DFT results

formula & symmetry & method & bulk modulus [GPa] \\
\hline
LaHfP2 & R-3m & r²SCAN & 109 \\
Pt7InBi2P2 & I4/mmm & r²SCAN & 150 \\